compound	space group	system	method	remark	result
tetragonal lead(II) oxide	-	Tl at the Pb position	r²SCAN+rVV10 with HSE06 band edges	further charges may be stable	no. of unpaired electrons for defect charge 0 1; no. of unpaired electrons for defect charge -1 0.00
Sr$_{3}$SbBO$_{3}$	P6$_{3}$/mmc	F at the O position	r²SCAN with HSE06 band edges	-	no. of unpaired electrons for defect charge +1 0.00; no. of unpaired electrons for defect charge 0 1; no. of unpaired electrons for defect charge -1 0.00
Sr4AlNbO8	P21/c	Sr vacancy, site 4e at 0.36 0.72 0.79	r²SCAN with HSE06 band edges	further charges may be stable	no. of unpaired electrons for defect charge +2 0.00; no. of unpaired electrons for defect charge -1 1; no. of unpaired electrons for defect charge -2 0.00
VMgBiO$_{5}$	P2$_{1}$/c	vanadium-on-Mg antisite defect	r²SCAN with HSE06 band edges	further charges may be stable	no. of unpaired electrons for defect charge +3 0.00; no. of unpaired electrons for defect charge +2 1; no. of unpaired electrons for defect charge +1 2; no. of unpaired electrons for defect charge 0 3